{"compound": "Li2BiIO6", "space_group": "R-3", "method": "DFT (r2SCAN)", "me* (∥ ab) [m0]": 1.0, "electron effective mass me* along the c direction [m0]": 0.51}
{"compound": "C13H13BrN2O3", "space_group": "P-1", "method": "r²SCAN+rVV10", "electron effective mass along a direction 6° from [101] [m0]": 3.4, "effective electron mass along b* [m0]": 7.4, "electron effective mass along a direction 6° from [10−1] [m0]": 33}
{"compound": "CsKZrCl6", "space_group": "P-31c", "method": "r²SCAN+rVV10", "me* (∥ ab) [m0]": 21, "electron effective mass me* along the c direction [m0]": 14}
{"compound": "YMnGaO5", "space_group": "Pbam", "method": "r²SCAN+U", "electron effective mass along the b axis [m0]": 0.55, "electron effective mass along a [m0]": 0.81, "electron effective mass me* along the c direction [m0]": 1.0}
{"compound": "Hg2AsCl2", "space_group": "C2/m", "method": "r²SCAN+rVV10", "electron effective mass in a direction tilted 10 degrees from the c axis [m0]": 0.26, "electron effective mass along the b axis [m0]": 0.29, "mn* at 10° to the bc-plane normal [m0]": 0.36}
{"compound": "BaSr2Ti2O7", "space_group": "I4/mmm", "method": "DFT (r2SCAN)", "me* (∥ ab) [m0]": 0.46}
{"compound": "V2Br3Cl", "space_group": "C2/m", "method": "r²SCAN+U+rVV10", "electron effective mass along the b axis [m0]": 1.4, "electron effective mass me* along the c direction [m0]": 2.6}
{"compound": "TiSbO3Cl", "space_group": "C2/m", "method": "r²SCAN+rVV10", "electron effective mass along the b axis [m0]": 0.80, "electron effective mass at 4° from the a axis [m0]": 6.1}
{"compound": "Co2FeV3(PO4)6", "space_group": "P1", "method": "r²SCAN+U", "electron effective mass along a direction 8° from [10−1] [m0]": 16, "me* at 23° from the (010) plane normal [m0]": 22}
{"compound": "Ba7Sn(BO3)6", "space_group": "R-3", "method": "DFT (r2SCAN)", "me* (∥ ab) [m0]": 0.75, "electron effective mass me* along the c direction [m0]": 0.67}
{"compound": "MnWO3", "space_group": "R-3", "method": "r²SCAN+U", "me* (∥ ab) [m0]": 1.2, "electron effective mass me* along the c direction [m0]": 1.6}
{"compound": "Na2SrThSe4", "space_group": "P2/m", "method": "r²SCAN+rVV10", "electron effective mass along the b axis [m0]": 0.57, "effective electron mass m*e (∥ [101]) [m0]": 0.64, "effective electron mass m*e (∥ [10−1]) [m0]": 3.2}
{"compound": "Cs2OsO5", "space_group": "Fmm2", "method": "r²SCAN+rVV10", "electron effective mass me* along the c direction [m0]": 3.4, "electron effective mass along a [m0]": 5.6, "electron effective mass along the b axis [m0]": 8.3}
{"compound": "Ba4CaZr5O15", "space_group": "Cmmm", "method": "DFT (r2SCAN)", "electron effective mass along a [m0]": 0.56, "electron effective mass along the b axis [m0]": 0.58, "electron effective mass me* along the c direction [m0]": 0.60}
{"compound": "CuCo2FeCr8S16", "space_group": "R3m", "method": "DFT (r2SCAN)", "me* (∥ ab) [m0]": 3.8, "electron effective mass me* along the c direction [m0]": 2.0}
{"compound": "SrLaMnTaO6", "space_group": "Pc", "method": "r²SCAN+U", "electron effective mass along the b axis [m0]": 3.1, "electron mass 4° off the ab-plane normal [m0]": 3.6, "electron effective mass at 4° from the a axis [m0]": 4.9}
{"compound": "Mn3O4F2", "space_group": "P1", "method": "r²SCAN+U", "electron effective mass at 23° from the a axis [m0]": 1.4, "electron effective mass along a direction 15° from [1−10] [m0]": 3.3, "electron mass 4° off the ab-plane normal [m0]": 5.0}
{"compound": "K2SrPaS4", "space_group": "P2/m", "method": "r²SCAN+rVV10", "electron effective mass along a direction 3° from [101] [m0]": 4.6, "electron effective mass along the b axis [m0]": 4.7, "effective electron mass m*e (∥ [10−1]) [m0]": 21}
{"compound": "Na2Sc2RhO6", "space_group": "C2/m", "method": "DFT (r2SCAN)", "electron effective mass along the b axis [m0]": 3.5, "electron effective mass along a [m0]": 6.7}
{"compound": "ZnFe2O4", "space_group": "P3m1", "method": "r²SCAN+U", "me* (∥ ab) [m0]": 2.0}
{"compound": "BaAgBiS3", "space_group": "P21/m", "method": "r²SCAN+rVV10", "electron effective mass along the b axis [m0]": 0.19, "electron effective mass at 4° from the a axis [m0]": 0.60, "electron mass 4° off the ab-plane normal [m0]": 9.8}
{"compound": "Y2Ag2SeS3", "space_group": "Cm", "method": "DFT (r2SCAN)", "electron effective mass in a direction tilted 13 degrees from the c axis [m0]": 0.34, "mn* at 13° to the bc-plane normal [m0]": 0.45, "electron effective mass along the b axis [m0]": 0.88}
{"compound": "K7NbAs4", "space_group": "Pmn21", "method": "r²SCAN+rVV10", "electron effective mass me* along the c direction [m0]": 2.8, "electron effective mass along the b axis [m0]": 4.4, "electron effective mass along a [m0]": 5.0}
{"compound": "K2AgIrCl6", "space_group": "R-3", "method": "r²SCAN+rVV10", "me* (∥ ab) [m0]": 0.73, "electron effective mass me* along the c direction [m0]": 0.65}